DFT results

r2SCAN meta-GGA gives TiNbMn$_{2}$ in No. 123 an energy above the convex hull of 44 meV atom⁻¹.

r2SCAN meta-GGA gives La$_{2}$ZnAl$_{2}$ in No. 12 an energy above the convex hull of 26 meV atom⁻¹, an E$_{coh}$ per atom of 3.75 eV/atom, a density of states at the Fermi energy of 0.52 per eV per atom and a Sommerfeld constant without mass enhancement of 6.15 mJ/(mol K²).

r²SCAN+rVV10 gives Ba$_{6}$Au$_{2}$Ga in No. 69 an energy above the convex hull of 0.0 meV atom⁻¹, an E$_{coh}$ per atom of 3.14 eV/atom, a density of states at the Fermi energy of 0.73 per eV per atom, a Sommerfeld constant without mass enhancement of 15.48 mJ/(mol K²), a mass density of 5.70 g cm⁻³ and a formation enthalpy with spin-orbit coupling of -0.463 eV/atom.

r2SCAN meta-GGA predicts that Ti5Mn4Pt in P4/mmm has an energy above the convex hull of 31 meV atom⁻¹.

r2SCAN meta-GGA predicts that Hf2PdGa2 in P4/mbm has an energy above the convex hull of 3 meV atom⁻¹.

r²SCAN+rVV10 gives Sb$_{8}$Te$_{9}$ in No. 166 an energy above the convex hull of 3 meV atom⁻¹.

r2SCAN meta-GGA gives VW$_{2}$Al in No. 131 an energy above the convex hull of 40 meV atom⁻¹.

r²SCAN+U predicts that AgNiPdO$_{4}$ in No. 74 has an energy above the convex hull of 34 meV atom⁻¹.